First-principles data

| formula | space group | system | theory | remark | ⁹¹Zr isotropic hyperfine coupling constant [MHz] |
|---|---|---|---|---|---|
| HfZrO4 | Pc | F on O's site next to Sc on Hf's site, polar orthorhombic phase, Hf and Zr in alternate (001) planes, charge +1, spin 1/2, on the O site with 2 Hf and 1 Zr at a mean 2.11 Å, about C1 symmetry, nucleus: Zr with 7 O at 2.09 to 2.24 Å, 2.16 Å from the atom with the most spin | HSE06 | a lower, rearranged state exists; the isotropic part is numerically unsure by about 3 MHz; the isotropic part lacks core polarization | 12.6 |
| wurtzite AlN | P63mc | Zr on Al's site next to a vacancy of Al, charge +1, spin 3/2, about Cs symmetry, nucleus: Zr with 5 N at 1.96 to 2.93 Å, part of the defect, 4.45 Å from the atom with the most spin | r2SCAN on HSE06 geometries | the ground state is unsure; the isotropic part is numerically unsure by about 3 MHz; the isotropic part lacks core polarization; in a test radical the isotropic part was over 25% off the all-electron value | 1.60 |
| monoclinic ZrO2 | P21/c | Mg on Zr's site next to Ti on Zr's site, charge -1, spin 1/2, about C1 symmetry, nucleus: Zr with 7 O at 2.03 to 2.26 Å, 2.21 Å from the atom with the most spin | HSE06 | this charge is never the stable one; the isotropic part is numerically unsure by about 3 MHz; the isotropic part lacks core polarization | 11.6 |
| HfO2 | Pca21 | Ti on Hf's site next to Zr on Hf's site, charge +1, spin 1/2, about C1 symmetry, nucleus: Zr with 7 O at 2.01 to 2.51 Å, part of the defect, 4.68 Å from the atom with the most spin | PBEsol on HSE06 geometries | hardly checked against measurements for such a metal; a lower, rearranged state exists; the isotropic part is numerically unsure by about 3 MHz; the electron may be partly the host's own; the isotropic part lacks core polarization | 0.58 |
| zircon (ZrSiO4) | - | O-site F complexed with a missing O atom, charge -2, spin 1/2, about Cs symmetry, nucleus: Zr with 7 O at 2.23 to 2.79 Å and 1 Si at 2.52 Å, with the most spin | PBEsol on HSE06 geometries | hardly checked against measurements for such a metal; much of the isotropic part may be the PAW potential's error; the isotropic part is numerically unsure by about 3 MHz; the orbital term is left out, and may be large; the isotropic part lacks core polarization | 56.6 |
| α-Al2O3 | - | O-site F complexed with Al-site Zr, charge +1, spin 1/2, about C1 symmetry, nucleus: Zr with 5 O at 1.99 to 2.16 Å and 1 F at 2.12 Å, part of the defect and with the most spin | r2SCAN on HSE06 geometries | hardly checked against measurements for such a metal; much of the isotropic part may be the PAW potential's error; the isotropic part is numerically unsure by about 3 MHz; the orbital term is left out, and may be large; the isotropic part lacks core polarization; in a test radical the isotropic part was over 25% off the all-electron value | 143 |